First-principles data

rhombohedral C1 Si1 Sn2 [No. 160], neutral interstitial Li, periodic cell with 28 atoms by LDA => maximum displacement of a host atom from its unrelaxed position 0.160 angstrom
monoclinic manganese(II) selenide (MnSe) [No. 12], neutral interstitial N, 36-atom supercell at +2% (11-20) epitaxial strain by GGA-PBEsol => maximum displacement of a host atom from its unrelaxed position 0.865 angstrom
monoclinic Al2 Ga2 Ge1 O8 [No. 12], neutral interstitial O, periodic cell with 39 atoms by r²SCAN => maximum displacement of a host atom from its unrelaxed position 0.577 angstrom
hexagonal lanthanum(III) oxide, neutral interstitial La, periodic cell with 30 atoms by GGA-PBE => maximum displacement of a host atom from its unrelaxed position 0.311 angstrom
2H-TaSe2 [P63/mmc], neutral O interstitial, 24-atom cell by r2SCAN+D3(BJ) => maximum displacement of a host atom from its unrelaxed position 0.565 angstrom
rhombohedral chromium trifluoride (CrF3) [No. 167], neutral interstitial Cr, periodic cell with 32 atoms by GGA-PBEsol => maximum displacement of a host atom from its unrelaxed position 0.169 angstrom
tetragonal lead titanium oxide [No. 99], neutral interstitial Ti, periodic cell with 30 atoms by GGA-PBE => maximum displacement of a host atom from its unrelaxed position 0.932 angstrom
beta-tin monotelluride, neutral interstitial F, periodic cell with 32 atoms by GGA-PBEsol => maximum displacement of a host atom from its unrelaxed position 0.237 angstrom
face-centered cubic metallic lithium, neutral interstitial C, periodic cell with 36 atoms by GGA-PBEsol => maximum displacement of a host atom from its unrelaxed position 0.131 angstrom
MoSi2-type FeAl2, neutral interstitial O, periodic cell with 27 atoms by GGA-PBEsol => maximum displacement of a host atom from its unrelaxed position 0.300 angstrom
rhombohedral Cd1 F6 Pt1 [No. 148], neutral interstitial F, periodic cell with 32 atoms by GGA-PBEsol => maximum displacement of a host atom from its unrelaxed position 1.088 angstrom
tetragonal Hf3 O8 Zr1 [No. 115], neutral interstitial Zr, periodic cell with 48 atoms by GGA-PBEsol => maximum displacement of a host atom from its unrelaxed position 0.191 angstrom
neighborite (sodium magnesium fluoride), neutral interstitial O, periodic cell with 40 atoms by r²SCAN => maximum displacement of a host atom from its unrelaxed position 1.076 angstrom
tetragonal aluminum orthophosphate (AlPO4) [No. 82], neutral vacancy on the O sublattice, 48-atom supercell at -1% (001) epitaxial strain by GGA-PBEsol => maximum displacement of a host atom from its unrelaxed position 0.696 angstrom
trigonal Hf1 Y1 Zr2 [No. 156], neutral interstitial Hf, periodic cell with 48 atoms by GGA-PBE => maximum displacement of a host atom from its unrelaxed position 2.409 angstrom
orthorhombic Al2 Ga2 N3 P1 [No. 25], neutral vacancy on the Al sublattice (next to 2 N), periodic cell with 32 atoms by LDA => maximum displacement of a host atom from its unrelaxed position 0.503 angstrom
trigonal Al1 Ga1 N2 [No. 156], neutral interstitial Ga, periodic cell with 36 atoms by GGA-PBE => maximum displacement of a host atom from its unrelaxed position 0.876 angstrom
orthorhombic Al1 In2 N3 [No. 36], neutral interstitial Al, periodic cell with 36 atoms by GGA-PBEsol => maximum displacement of a host atom from its unrelaxed position 1.071 angstrom
Ga2SeS [P-6m2], neutral F interstitial, 32-atom cell by PBE+D3(BJ) => maximum displacement of a host atom from its unrelaxed position 0.066 angstrom
orthorhombic Hf1 O8 Zr3 [No. 25], neutral vacancy on the O sublattice (site 6 of 6), periodic cell with 24 atoms by r²SCAN => maximum displacement of a host atom from its unrelaxed position 0.121 angstrom
fluorite calcium fluoride, neutral interstitial F, periodic cell with 24 atoms by GGA-PBEsol => maximum displacement of a host atom from its unrelaxed position 0.084 angstrom
2H-indium monoselenide [No. 194], neutral interstitial O, 32-atom supercell at -4.5% (0001) epitaxial strain by PBE+D3(BJ) => maximum displacement of a host atom from its unrelaxed position 0.861 angstrom
trigonal potassium hexafluoroplatinate(IV) (K2PtF6) [No. 147], neutral interstitial H, periodic cell with 27 atoms by GGA-PBEsol => maximum displacement of a host atom from its unrelaxed position 0.634 angstrom
tetragonal Mo5 W1 [No. 123], neutral interstitial C, periodic cell with 24 atoms by GGA-PBEsol => maximum displacement of a host atom from its unrelaxed position 0.363 angstrom
trigonal Al1 Ga1 N1 P1 [No. 156], neutral interstitial Cu, periodic cell with 36 atoms by GGA-PBE => maximum displacement of a host atom from its unrelaxed position 1.333 angstrom
nevskite (bismuth monoselenide), neutral interstitial H, periodic cell with 36 atoms by PBE+D3(BJ) => maximum displacement of a host atom from its unrelaxed position 0.213 angstrom
orthorhombic Mo2 Nb1 S8 W1 [No. 25], neutral interstitial Li, periodic cell with 24 atoms by r2SCAN+D3(BJ) (remark: doubtful: the cells may differ in a second way, such as a distortion that only some of them made, so their differences needn't come from the stated change) => maximum displacement of a host atom from its unrelaxed position 0.964 angstrom
zinc-blende AlAs [F-43m], neutral Cu interstitial, 54-atom cell by GGA-PBE => maximum displacement of a host atom from its unrelaxed position 0.081 angstrom
BeBr2 [Ibam], neutral Br interstitial, 30-atom cell by PBE+D3(BJ) => maximum displacement of a host atom from its unrelaxed position 1.479 angstrom
trigonal Al2 In1 P3 [No. 156], neutral interstitial P, periodic cell with 24 atoms by GGA-PBE => maximum displacement of a host atom from its unrelaxed position 0.935 angstrom
defect chalcopyrite HgIn2Te4, neutral interstitial Ne, periodic cell with 35 atoms by GGA-PBEsol => maximum displacement of a host atom from its unrelaxed position 0.259 angstrom
monoclinic Se1 Te1 [No. 5], neutral interstitial O, periodic cell with 36 atoms by GGA-PBE => maximum displacement of a host atom from its unrelaxed position 0.335 angstrom